Computed values

Compound  Functional  Remark  Energy of substitutional Cu relative to the lowest-energy Cu configuration there [eV]  Relative stability of the Cu_Ru–V_Ru pair (energy above the most stable Cu state there) [eV]
Cu diffusion along the Σ7 (0001) twist grain boundary in hcp Ru  r²SCAN  this method missed its lab check  0.00  1.79